{"compound": "VMo₄", "space_group": "C2/m, #12", "system": "(010) slab, 6.6 Å thin film", "method": "HSEsol+SOC", "average DOS within approximately ±0.2 eV of the Fermi level [states/eV per atom]": 0.764}
{"compound": "MgHf2Ni2", "space_group": "P4/mbm", "method": "r2SCAN meta-GGA", "average DOS within approximately ±0.2 eV of the Fermi level [states/eV per atom]": 0.662}
{"compound": "SrMgGe₃", "space_group": "Cmcm, #63", "system": "(001) slab, 6.1 Å thin film", "method": "TASK", "remark": "doubtful", "average DOS within approximately ±0.2 eV of the Fermi level [states/eV per atom]": 0.250}
{"compound": "AgCu2Zn3", "space_group": "P4/mmm", "system": "(110) surface, 4.0 Å film", "method": "HSE06 hybrid DFT", "remark": "doubtful", "average DOS within approximately ±0.2 eV of the Fermi level [states/eV per atom]": 0.317}
{"compound": "Sc2GaSn3", "space_group": "I41/amd", "system": "(101) surface, 8.2 Å film", "method": "DFT-LDA", "average DOS within approximately ±0.2 eV of the Fermi level [states/eV per atom]": 0.660}
{"compound": "NiPt", "space_group": "P3m1", "system": "(11-20) surface, 4.0 Å film", "method": "DFT (PBEsol)", "average DOS within approximately ±0.2 eV of the Fermi level [states/eV per atom]": 1.718, "spin polarization near the Fermi level [%]": -72.12, "largest on-site spin moment [μB]": 0.959}
{"compound": "Sr2Ag2Ge", "space_group": "C2/c", "method": "HSE06 hybrid DFT", "average DOS within approximately ±0.2 eV of the Fermi level [states/eV per atom]": 0.129}
{"compound": "TiTaNi2Si2", "space_group": "Amm2", "method": "r2SCAN meta-GGA", "average DOS within approximately ±0.2 eV of the Fermi level [states/eV per atom]": 0.561}